{"compound": "rhombohedral NaCa3Ta4N8", "space_group": "R-3m, #166", "system": "+1.5% [11-20] uniaxial strain", "method": "DFT-r2SCAN", "average volume per atom [Å³/atom]": 12.1}
{"compound": "tetragonal LaPdAuSn2", "space_group": "P4/nmm, #129", "system": "+1.5% [110] uniaxial strain", "method": "vdW-DF-C09", "average volume per atom [Å³/atom]": 23.2}
{"compound": "monoclinic ordered SnSe0.5Te0.5", "space_group": "Cm, #8", "system": "-0.5% [100] uniaxial strain", "method": "rev-vdW-DF2", "average volume per atom [Å³/atom]": 29.8}
{"compound": "cubic TiMo3", "space_group": "Fm-3m, #225", "method": "DFT-HSE06", "average volume per atom [Å³/atom]": 15.4}